AM05 run on fluorite-type cobalt disilicide finished: density of states at the Fermi level = 0.349 states/eV per atom, mean magnitude of the group velocity on the Fermi surface = 7.459 10⁵ m/s
r2SCAN+D3(BJ) run on hexagonal ordered In₀.₅Ga₀.₅S₀.₅Se₀.₅ [P6₃mc] finished: a-axis length = 3.804 Å, c lattice constant = 16.25 Å, density ρ = 4.822 g/cm³, mean nearest-neighbour distance = 2.490 Å, average spacing between adjacent layers = 8.123 Å